crystal	space group	system	experimental value	theory	remark	ε(0)
Na2Al2P2S	C2/m, monoclinic	-	-	DFT-PBEsol	-	13.7
Sr2AuBiO6	C2/m, monoclinic	(010) plane strained biaxially by +1.6%, remaining dimensions unchanged	-	DFT-r2SCAN	-	16.6
In6WO12	R-3, rhombohedral	+1.5% (0001) biaxial strain	-	DFT-r2SCAN	-	43.4
Na2In2OSe3	C2, monoclinic	-	-	DFT-r2SCAN	-	8.8
Nb2O5	C2/m, monoclinic	+1.6% [100] uniaxial strain	unstrained Nb2O5 (amorphous): static permittivity = 41.4 (ac value)	SOGGA11	doubtful: it relaxed to a cell whose proportions differ from the given one's by over 8%	55.7
Ba2PdSe	R-3m, rhombohedral	-	-	DFT-PBEsol	doubtful	18.8
PbCd3S4	Cm, monoclinic	-	-	DFT-PBEsol	-	14.8
FrKF2	R-3m, rhombohedral	-1.2% (0001) biaxial strain	-	DFT-PBEsol	-	8.8
LiSr2CuO4	P4/mmm, tetragonal	constrained to the LiSr2AgO4 lattice	-	r²SCAN+D4	doubtful	59.6
Al2NP	Pmc21, orthorhombic	-	-	DFT-PBEsol	doubtful	12.2
Cd2Zn2SSe3	P3m1, trigonal	-	-	DFT-PBEsol	doubtful	10.3
HgGa2S2Se2	C2, monoclinic	applied [100]–[010] shear of +3%	-	DFT-r2SCAN	-	12.0
Sr4SbTe2Cl	I4/mmm, tetragonal	-1.2% (100) biaxial strain	-	DFT-r2SCAN	-	15.8
SrPbSO6	P312, trigonal	-	-	DFT-PBEsol	-	14.9
Na2PdH6	Fm-3m	-	-	r²SCAN+D3(BJ)	-	6.7
InS	Pnnm, orthorhombic	-	-	DFT-PBEsol	-	18.6
LiVF6	C2/m	-2.4% uniaxial strain along [001]	-	r²SCAN+D3(BJ)	-	7.3
Sc2GaAl2N5	R3m, rhombohedral	-	-	DFT-PBEsol	-	37.5
tetragonal perovskite SrZrO3	-	-	SrZrO3 (Pnma): static permittivity = 30 (ceramic, at 7 GHz)	r²SCAN+D3(BJ)-ATM	-	42.3
SrPbO3	R-3, rhombohedral	constrained to the BaPbO3 lattice	-	DFT-PBEsol	-	16.7
RbBeAs	P-6m2, hexagonal	-	-	DFT-PBEsol	doubtful	9.9
Na2YScSe2S2	P2/m, monoclinic	-	-	DFT-r2SCAN	-	14.8
SrO2	Pa-3, cubic	-	-	DFT-r2SCAN	-	12.2
YScO4	Cm	+1% biaxial strain in the (010) plane	-	DFT-r2SCAN	-	13.1